Within r²SCAN+rVV10, a rearranged form of bare C54-TiSi2(001), after adsorbing 0.6 O per nm² (surface area of 1.57 nm² per cell) (remark: a rebuilt layer, which a real surface needn't reach; from a provisional projection) is found to have a mean ICOHP of the intact back bonds to Si, Ti before the modification (surface Si bonded to 1 O of the added atoms) of -3.00 eV and a mean ICOHP of the intact back bonds to Si, Ti after the modification (surface Si bonded to 1 O of the added atoms) of -2.97 eV.